Simulation summary

GaCd2CuTe4 (I-4), Na(Cd) defect / the study of a defect (r2SCAN, against HSE06's band edges) / defect formation enthalpy at mid-gap EF under the growth conditions most favourable to the defect: 0.26 eV
ZnHfN2 (P3m1), interstitial Se / the study of a defect (r2SCAN, against HSE06's band edges) / defect formation enthalpy at mid-gap EF under the growth conditions most favourable to the defect: 6.18 eV / formation energy of the interstitial with the Fermi level at midgap, referenced to the pure element: 4.48 eV
Bi4As2Se3 (P-3m1), Zn(Bi) defect / the study of a defect (r2SCAN+rVV10, against HSE06's band edges) / defect formation enthalpy at mid-gap EF under the growth conditions most favourable to the defect: 0.96 eV / defect formation energy at mid-gap on the lowest-energy site under the most favorable growth conditions: 0.96 eV
α-WSnO4, Na(i) defect / the study of a defect (r2SCAN, against HSE06's band edges) / defect formation enthalpy at mid-gap EF under the growth conditions most favourable to the defect: 1.34 eV / formation energy of the interstitial with the Fermi level at midgap, referenced to the pure element: -1.02 eV
Ni3Mg2O8 (C2/m), Cr(Ni) defect / the study of a defect (r2SCAN, against HSE06's band edges) / defect formation enthalpy at mid-gap EF under the growth conditions most favourable to the defect: 0.91 eV
InSb, As(i) defect / the study of a defect (r2SCAN, against HSE06's band edges) / defect formation enthalpy at mid-gap EF under the growth conditions most favourable to the defect: 2.03 eV / formation energy of the interstitial with the Fermi level at midgap, referenced to the pure element: 1.74 eV
HfY2O5 (Cmcm), Li(i) defect / the study of a defect (r2SCAN, against HSE06's band edges) / defect formation enthalpy at mid-gap EF under the growth conditions most favourable to the defect: -1.39 eV / formation energy of the interstitial with the Fermi level at midgap, referenced to the pure element: -1.69 eV
SO2F2 (P41212), P(S) defect / the study of a defect (r2SCAN+rVV10, against HSE06's band edges) / defect formation enthalpy at mid-gap EF under the growth conditions most favourable to the defect: 1.36 eV